First-principles data

| Crystal | System | Functional | Remark | Result |
|---|---|---|---|---|
| N2H4* dissociation to 2 NH2* on Mo(321) pre-covered with 6.3 Br atoms/nm² | 1.11 nm² cell | optB88-vdW//rev-vdW-DF2 | the same calculation in rev-vdW-DF2 missed its lab check on clean surfaces' barriers; any barrier to entering the layer is left out | ETS relative to the gas-phase reactant -1.02 eV |
| the reaction RhCl(PF3)2* → Rh(PF3)2* + Cl* on Rh(211) precovered with 5.6 Cl per nm² | 1.78 nm² cell | r2SCAN+rVV10//rev-vdW-DF2 | the same calculation in rev-vdW-DF2 missed its lab check on clean surfaces' barriers; the saddle has no imaginary mode on a rigid slab; the slab's lower magnetic state isn't used | ETS relative to the gas-phase reactant -3.15 eV |
| the reaction RuCp2* → Ru(cyclo[CCHCHCHCH])(Cp)* + H* on Ru(10-15) precovered with 8.9 CO per nm² | 1.69 nm² cell | rev-vdW-DF2 | this method missed its lab check on clean surfaces' barriers; any barrier to entering the layer is left out | ETS relative to the gas-phase reactant -0.76 eV |
| reaction Ir(acac)(CO)2* → Ir(CH3C(O)CC(CH3)O)(CO)2* + H* on Ir(211) precovered with 7.7 NH per nm² | 1.82 nm² cell, acac: acetylacetonate | RPBE//rev-vdW-DF2 | the barrier may be far too high, as the path may not begin at the reactant's lowest pose | ETS relative to the gas-phase reactant 1.61 eV; transition-state energy relative to that on the clean surface, both referenced to the gas phase 2.65 eV |